Compound; Space group; Case; Theory; Remark; Result; measured
Al₅Cu₂Ni₂Rh; Cm; +3% shear strain between [001] and [010]; DFT (PBEsol); -; "N(E) within ~0.2 eV of E_F 0.360 states/eV per atom; ΔE vs. the undeformed cell 2.556 meV atom⁻¹; shear component of the stress tensor 2.004 GPa"; -
rhombohedral TiBaO₃; -; -; DFT (PBE); -; effective mass of electrons 1.46 m_e; TiBaO3 (P4mm): electron mass 6.5 m_e (n-type)
Ag₆TeSe₅; P3m1; -0.75% uniaxial strain along [0001]; DFT (PBEsol); -; mean strain normal to the load axis 0.233 %; -
Cu₂Pt; P3̄m1; -; DFT-LDA; -; "N(E) within ~0.2 eV of E_F 0.356 states/eV per atom; mean carrier speed at the Fermi energy 8.215 10⁵ m/s"; -
ecandrewsite (TiZnO₃); -; -; DFT (r2SCAN); -; effective mass of electrons 3.21 m_e; -
Sn₂InCu₃Ag₂; Pm; -2% biaxial strain in the (100) plane; PET-OMAD-S (machine-learned potential); -; "ΔE vs. the undeformed cell 3.703 meV atom⁻¹; average in-plane normal stress (+ tensile, − compressive) -1.660 GPa"; -
In₂Ca₃As₄; Pnnm; -; DFT (PBEsol); -; longest center-to-vertex distance in the As coordination polyhedron 3.304 Å; -
Al₄HgMgO₈; F4̄3m; -; PBE0@PBE; -; calculated bandgap 4.80 eV; -
Ti₂VHfO₈; Cmm2; +1% biaxial strain in the (100) plane; optB86b-vdW; doubtful; spin polarization near the Fermi level 90.86 %; -
InScN₂; P4/mmm; -; DFT (PBEsol); -; "elastic tensor component C33 309.5 GPa; elastic tensor component C44 130.1 GPa; ν_H 0.242; speed of sound (longitudinal, polycrystalline) 7.366 km/s; transverse sound velocity v_t of the polycrystalline aggregate 4.296 km/s; θ_D from elastic constants 621.8 K"; -
C; Fd-3m; -1.5% biaxial strain in the (001) plane; GW (G0W0@PBE); -; calculated bandgap 5.29 eV; unstrained C (diamond, Fd-3m): band gap 5.48 eV (298 K)
FeRuBi₂O₆; R3; -1% biaxial strain in the (0001) plane; DFT (PBE); doubtful: the average over energy may be far from the value at the Fermi level itself, and can even change the other way; N(E) within ~0.2 eV of E_F 0.632 states/eV per atom; -